DFT results

Crystal & Space group & System & Theory & Remark & Result \\
\hline
Li4Bi2Al2Se3S5 & P1 & - & HSE & - & computed direct band gap 2.505 eV \\
CuAlSSe & Cc & P1 ordered phase, 67% dissimilar pairs & HSE & - & volume per atom 20.2 Å3/atom \\
Ru$_{2}$Co$_{2}$Ag & I4mm & constrained to the Ru$_{2}$Co$_{2}$Cu lattice & GGA-PBEsol & - & average nearest-neighbor distance ⟨d$_{NN}$⟩ 2.447 Å; average distance from the Ag site to its 12 nearest neighbors 2.639 Å \\
CrRh2 & I4/mmm & - & MACE-MPA-0 (machine-learned potential) & - & lowest zone-centre optic mode frequency (negative when imaginary) 109.7 cm-1 \\
Mo$_{2}$SSe$_{3}$ & P3m1 & -3% (0001) biaxial strain & r²SCAN+D3(BJ) & - & ε$_{zz}$ (z normal to the (0001) plane) 1.366 % \\
VPd2Au & P4/mmm & - & LDA & doubtful: it includes the strain energy of another functional's geometry & ΔH$_{f}$ -0.20 eV atom⁻¹ \\
Ca$_{4}$Nb$_{2}$O$_{9}$ & P6$_{3}$/m & - & LC-ωPBE & - & computed band gap E$_{g}$ 11.31 eV \\
NaAgSe & Cmme & - & SevenNet-0 (machine-learned potential) & doubtful: it relaxed to a cell whose proportions differ from the given one's by over 8%; without LO-TO splitting & highest optical phonon frequency at Γ 226 cm-1 \\